Compound & Space group & System & Method & Result \\
\hline
LuRu2GeSi & I4mm & on the lattice of LaRu2GeSi & PBEsol & mean nearest-neighbour (NN) spacing 2.555 angstrom; average nearest-neighbor distance at the 18-coordinate Lu site 3.312 angstrom \\
β-PbO2 & P42/mnm & +4.5% shear strain between [001] and [110] & r2SCAN & mean nearest-neighbour (NN) spacing 2.160 angstrom; minimum first-shell coordination distance d$_{min}$ of O 2.151 angstrom; longest O–X distance (X = first-shell neighbor) 2.216 angstrom \\
K$_2$CaBr$_4$ & I4/mmm, No. 139 & on the lattice of Rb2CaBr4 & HSE06 & mean nearest-neighbour (NN) spacing 2.990 angstrom; average nearest-neighbor distance at the 9-coordinate K site 3.839 angstrom \\
In$_4$NAs$_3$ & Pmm2, No. 25 & on the lattice of In4NP3 & r2SCAN & mean nearest-neighbour (NN) spacing 2.357 angstrom; average nearest-neighbor distance at the 4-coordinate As site 2.558 angstrom \\
TaCu$_5$Al$_4$ & P4/mmm, No. 123 & on the lattice of TaCo5Al4 & r2SCAN & mean nearest-neighbour (NN) spacing 2.449 angstrom; d$_{avg}$ (Cu site to first-shell neighbours) 2.550 angstrom \\
YClAt2 & R3m & on the lattice of LaClAt2 & HSE06+D3 & mean nearest-neighbour (NN) spacing 3.151 angstrom; average nearest-neighbor distance at the 3-coordinate Y site 2.809 angstrom \\
Co$_2$PtCu$_2$ & R$\bar{3}$m, No. 166 & on the lattice of Co2NiCu2 & PBEsol & mean nearest-neighbour (NN) spacing 2.435 angstrom; average nearest-neighbor distance at the 12-coordinate Pt site 2.520 angstrom \\
CoWAs$_2$ & P6$_3$/mmc, No. 194 & on the lattice of CoWP2 & r2SCAN & mean nearest-neighbour (NN) spacing 2.304 angstrom; average nearest-neighbor distance at the 6-coordinate As site 2.361 angstrom \\